the reaction Ir(hfac)(CO)2(g) + 25/2 H2(g) → Ir(s) + 2 CO2(g) + 5 CH4(g) + 6 HF(g), hfac: hexafluoroacetylacetonate / RPBE//rev-vdW-DF2 (remark: this method missed its lab check, putting depositions too far uphill) / E_elec(products) − E_elec(reactants) -11.54 eV / free energy change of the reaction at 200 °C, 1 bar of each gas -10.45 eV / free energy change of the reaction at 300 °C, 1 bar of each gas -10.58 eV / free energy change of the reaction at 400 °C, 1 bar of each gas -10.67 eV
γ-InSe [R3m], interstitial Ni / DD-RSH-CAM (remark: a lower state may be missing; less sure for a partly filled d or f shell; this method missed its lab check) / (+2/+1) CTL above the VBM 1.16 eV / (+2/+1) CTL below the CBM 0.29 eV
bare Cu(110), ordered monolayer of the amine C6H7N (R-NH2 → RNH2*, R = phenyl), 4.46 molecules per nm², 2 per cell / BEEF-vdW on rev-vdW-DF2 geometries (remark: this kind of calculation missed its lab check; such changes were mostly too negative; a thicker slab binds a little more weakly) / ΔΦ -1.66 eV
amorphous InGaZnO4 with 6.9 OH per nm², band of the Mo-O stretch of O bonded to Ga and Mo (mixed with the Ga-O stretch of O bonded to Ga and Mo; one mode per cell) at the reacting site after the step O-H* + MoO2Cl2 → O-MoO2Cl* + HCl, 1.2 nm² cell / PBEsol (remark: one small patch, and a learned potential made the glass; the product may have lower forms) / mean bond length ⟨r⟩ of the stretching bonds 1.831 angstrom
amorphous Ta2O5 with 4.7 OH per nm², surface O atom (bonded to Ta, and to Al of the adsorbate; 1.2 Å below the adsorbate-free surface's top heavy atom) beside the adsorbed product of the step O-H* + O-AlEt2* → (O)2AlEt* + C2H6 (earlier: AlEt3 monomer binds at O-H and loses Et as C2H6), coverage 0.79 per nm² / r2SCAN on r2SCAN+rVV10 geometries (remark: one small patch, and a learned potential made the glass; the surface is metastable, as it has a lower form; the product may have lower forms) / Bader charge on O in the ground state -1.29 e / QTAIM charge of O in the presence of the core hole, including the hole's charge -0.77 e
alpha-quartz silica [No. 154], S_O-V_Si associate, ground-state configuration in each charge state / HSE06 (remark: depends on the cell's size; energies and stresses disagree on it; not checked against measurements) / ∂(ε(0/-2) − E_VBM)/∂P 60 meV/GPa / d[E_C − ε(0/-2)]/dP 45 meV/GPa
clean germanium (001) surface with a 2×1 reconstruction, reaction Si4H10(g) → Si2H5* + Si2H5* (dissociative adsorption; the two halves go to facing atoms of two dimer rows) at whichever two nearby dimer atoms give the lowest path (bare Ge and bare Ge), in-plane supercell area 2.56 nm² / transition-state theory on HSE06-D3(BJ)//r2SCAN+rVV10 (remark: r2SCAN+rVV10 missed its lab check on barriers; a lower path may exist) / lg(k/s⁻¹), adsorbed state → TS, at 300 °C 3.4 / lg(k/s⁻¹), adsorbed state → TS, at 400 °C 4.8 / lg(k/s⁻¹), adsorbed state → TS, at 500 °C 5.9
*AlH(CH3)2 → *AlH(CH3) + *CH3 on RhAl(110) (Al/Rh-terminated, Rh precoverage 15.8 nm⁻²), slab cell with a surface area of 1.01 nm² / harmonic transition-state theory on optB88-vdW//rev-vdW-DF2 (remark: the same calculation in rev-vdW-DF2 missed its lab check on clean surfaces' barriers; a bond is so stretched that an adsorbate may be little more than its pieces; a pose with a barely broken bond is lower; an adsorbed state may be short-lived; it may split as it lands; the barrier may be far too high, as the top wasn't joined to the reactant; no saddle, as the path falls straight to the products) / lg(k_fwd/s⁻¹) at 200 °C 8.9 / lg(k_fwd/s⁻¹) at 300 °C 9.5 / lg(k_fwd/s⁻¹) at 400 °C 9.8
β-silicon nitride [No. 176], Ti_Si-V_N associate, N site, CN = 3 (Si), d_avg = 1.73 Å, M = 1 μB (q = 0), 0 μB (q = -1) / DD-r2SCAN (remark: such values missed their lab check) / photoluminescence linewidth at 0 K for recombination of a conduction-band electron with the defect in charge state 0 0.59 eV / photoluminescence linewidth at 0 K for recombination of a valence-band hole with the defect in charge state -1 0.56 eV
aluminum nitride, Sc_Al-Ti_Al associate, charge 0, spin 1/2, about Cs symmetry, nucleus: Al with 4 N at 1.85 to 1.90 Å, 3.19 Å from the atom with the most spin, mean of 2 alike / DD-PBE0 on HSE06 geometries (remark: the isotropic part lacks core polarization) / a_iso(²⁷Al) 3.26 MHz / axial part b of the aluminum-27 hyperfine interaction (A∥ = A_iso + 2b) 0.67 MHz
thermal NiSi ALD on NiSi(111) (Ni/Si termination) with the amidinate precursor Ni(Me-amd)2 dosed before the co-reactant Si2H6, doses: 10 Pa for 2 s then 100 Pa for 10 s, with 5 s purges, Me-amd: N,N'-dimethylacetamidinate / a mean-field microkinetic model on rev-vdW-DF2 (worse than guessing on published processes) (remark: this model missed its lab check; growth from the precursor alone may be false; the precursor already loosens a ligand as it lands; the model has no sink for the precursor's carbon, so any that stays limits growth; saturation is unsure, as dense layers rebuild the surface; unlimited, CVD-like growth from an endless supply of gas, off the film's composition, with solid C favoured; not yet steady) / net Ni deposition per ALD cycle at 200 °C 1.7 atoms/nm² / net Si deposition per ALD cycle at 200 °C 3.4 atoms/nm² / net Ni deposition per ALD cycle at 300 °C 2.4 atoms/nm² / net Si deposition per ALD cycle at 300 °C 4.8 atoms/nm²
adsorbed SiH3SiH2SiH2 on the silicon-terminated (10-12) surface of NbSi2 already bearing 7.8 CH3O per square nanometer, slab cell with a surface area of 1.53 nm² / rev-vdW-DF2 (remark: this method missed its lab check on clean surfaces; the surface itself rearranges; the layer rearranges into a higher form than its reference, and a lower one may exist; an adsorbed state may be short-lived) / shift in adsorption energy vs. the clean surface (positive if weaker) 1.88 eV
trigonal lithium niobate, Ti_Li center / HSE06 (remark: a less sure level; may be too deep; less sure for a partly filled d or f shell; a charge may not be stable; the host's gap is unsure; this method missed its lab check) / (+1/0) CTL below the CBM 0.45 eV
Pca21-phase ZrO2 with lanthanum on 6.25% of its cation sites, 1.56% of its O sites vacant to compensate and a further 3.12% vacant without compensation, cell and ions relaxed to zero stress, single Zr30La2O61 SQS cell / HSE06 on r2SCAN+rVV10 geometries (remark: not checked against measurements) / calculated bandgap energy (counting any defect levels) 0.97 eV
thermal ALD of ZrAl3 on Al-terminated D023-ZrAl3(110) from ZrF4, then Al(N(CH3)2)3, then H2, doses: 10 Pa for 2 s then 100 Pa for 10 s then 100 Pa for 10 s, with 5 s purges / a mean-field microkinetic model on r2SCAN+rVV10//rev-vdW-DF2 (worse than guessing on published processes) (remark: this model missed its lab check; saturation is unsure, as dense layers rebuild the surface; no growth of ZrAl3, with solid AlN favoured; that may be false, as this functional puts deposition too far uphill; the co-reactant alone keeps depositing its own metal; not yet steady) / net Al deposition per ALD cycle at 300 °C 0.32 atoms/nm² / net Zr deposition per ALD cycle at 300 °C 0.10 atoms/nm²
bare Al(111) substrate, ordered monolayer of the carboxylic acid C8H8O2 (R-COOH → RCOO* + ½ H2, R = benzyl), surface density 4.15 molecules per nm², 2 in each cell / optB88-vdW on rev-vdW-DF2 geometries (remark: not checked against measurements; a thicker slab binds a little more weakly) / grafting energy per molecule from the vapour onto the ungrafted surface (favourable when negative) -2.43 eV